DFT results

The (110) surface of TaNiAl2 (P4/mmm) (6.0 Å film) was studied in r²SCAN, where its density of states within about 0.2 eV of the Fermi level equals 0.618 states/eV per atom. Within PBEsol, triclinic Sr₈SiGe₃O₁₆ (P1) is found to have a formation energy of -2.7 eV per atom. Substitutional aluminum on the zinc site (site 1 of 3) in orthorhombic MgLa₂Pt₃Zn₄ (C222) (site fraction 1/12) was studied in r2SCAN+SOC, where its density of states within about 0.4 eV of the Fermi level equals 0.520 states/eV per atom. Substitutional cadmium on the gallium site (site 2 of 2) in rhombohedral Ga₄Al₃Sb₇ (R3) (site fraction 1/8) was studied in rev-vdW-DF2 (remark: doubtful: it includes the strain energy of another functional's geometry), where its substitution energy equals 0.7 eV. Within PBEsol, P substituting for S (2-fold site) in SrB2S4 (R-3) (1 in 24) is found to have a substitution energy of 2.4 eV. Neutral antisite strontium on the silicon sublattice in cubic perovskite SrSiO₃ (40-atom simulation cell) was studied in r²SCAN, where its mean outward shift of the defect site's first shell of neighbours equals 0.269 Å and its largest shift of a host atom equals 0.269 Å. rhombohedral Sc₂SbBi (R3̄m) was studied in HSE06, where its density of states within about 0.4 eV of the Fermi level equals 0.131 states/eV per atom. a (100)-oriented tetragonal VGeSb surface (P4/nmm) (t_film = 3.6 Å) was studied in PBEsol, where its work function equals 4.4 eV. Within r²SCAN, the neutral molybdenum self-interstitial in tetragonal Hf₅MoSi₄ (P4/m) (30-atom simulation cell) is found to have a largest shift of a host atom of 0.474 Å. Within r²SCAN, BaLa2SnO6 (P21/c) is found to have a mean electron effective mass of 0.54 electron masses. Within HSE06, a (110)-oriented tetragonal RbScO₂ surface (I4̄2d) (t_film = 10.5 Å) is found to have a surface energy of 1.0 J/m². A neutral missing oxygen atom in tetragonal GdSnO (P4/nmm) (24-atom simulation cell) was studied in PBEsol, where its spin polarisation near the Fermi level equals -49.70 % and its largest spin moment on one atom equals 6.857 μB. Within HSE06, a (112̄0)-oriented trigonal Mg₂NiO₃ surface (P3̄m1) (t_film = 4.5 Å) (remark: doubtful: the run may have ended in a false, metastable or unconverged electronic or spin state) is found to have a calculated band gap of 0.7 eV. Within HSE06+D3, a sheet of SnZrBr6 (C2/m) (2 layers) is found to have an electron affinity of 4.1 eV. Within PBEsol+DMFT, tetragonal MnAgIn₂S₄ (I4̄2m) is found to have a largest lasting moment of a d shell in the paramagnet of 4.087 μB and a largest instantaneous moment of a d shell of 4.158 μB. A neutral missing manganese atom (site 1 of 2) in tetragonal Mn₃PtN (P4̄m2) (pure-element reservoirs, 40-atom supercell) was studied in PBEsol, where its formation energy equals 1.3 eV. tetragonal Mg₄VO₅ (I4/m) was studied in optB88-vdW (remark: not the ground state), where its largest spin moment on one atom equals 2.622 μB. a (010)-oriented double perovskite Ca₂ScOsO₆ surface (t_film = 11.2 Å) was studied in r²SCAN (remark: not the ground state), where its ionization potential equals 4.9 eV. Within HSE06, triclinic Y₂Zr₂N₃ (P1̄) is found to have a density of states within about 0.4 eV of the Fermi level of 0.298 states/eV per atom. Within PET-OMAD-S (machine-learned potential), the neutral carbon self-interstitial in monoclinic Sc₈C₂O (C2/m) (pure-element reservoirs, 33-atom supercell) is found to have a formation energy of -1.7 eV. Within r²SCAN, a (010)-oriented monoclinic Au₃InSbBi surface (P2₁/m) (t_film = 8.2 Å) is found to have a density of states within about 0.2 eV of the Fermi level of 0.314 states/eV per atom. Within r²SCAN, neutral antisite aluminum on the scandium sublattice in Heusler ScAu₂Al (pure-element reservoirs, 32-atom supercell) is found to have a formation energy of 2.0 eV. Within r²SCAN, a (110)-oriented rutile MoO₂ surface (t_film = 6.5 Å) is found to have a net magnetic moment of 0.7 μB per atom. Within rSCAN, substitutional vanadium on the cobalt site in C15 NbCo₂ (site fraction 1/16) is found to have a substitution energy of -0.7 eV. Substitutional gallium on the indium site (6-fold site) in monoclinic LaPdIn₄ (P2₁/m) (site fraction 1/16) was studied in MACE-MPA-0 (machine-learned potential), where its substitution energy equals 0.1 eV. Within r²SCAN, substitutional hydrogen on the oxygen site in cubic NbO (Pm3̄m) (site fraction 1/12) is found to have a substitution energy of 5.1 eV. a (101̄0)-oriented trigonal Mn₂AlO₆ surface (P3̄1m) (t_film = 12.2 Å) was studied in HSE06, where its ionization potential equals 7.0 eV. Within PBEsol, a (110)-oriented tetragonal Ta₅W₃ surface (P4/mmm) (t_film = 4.6 Å) is found to have a surface energy of 3.0 J/m². VNi14Ge (P4/mmm) was studied in r2SCAN+rVV10 (remark: doubtful), where its density of states within about 0.4 eV of the Fermi level equals 0.994 states/eV per atom, its spin polarisation near the Fermi level equals -62.55 % and its largest spin moment on one atom equals 0.921 μB. Within r2SCAN+rVV10, a neutral Si vacancy in CoAlSi (P21/m) (36-atom cell, from the pure elements) (remark: doubtful: it includes the strain energy of another functional's geometry) is found to have a formation energy of 2.4 eV. Substitutional chlorine on the selenium site (site 2 of 7) in trigonal Hf₄Se₇Te (P3m1) (dopant: Cl, 14.3%) was studied in rev-vdW-DF2, where its density of states within about 0.4 eV of the Fermi level equals 0.267 states/eV per atom. Neutral oxygen at an interstitial site in rhombohedral Y₈As₄PSe₃ (R3̄m) (pure-element reservoirs, 32-atom supercell) was studied in r2SCAN+rVV10, where its formation energy equals -3.3 eV.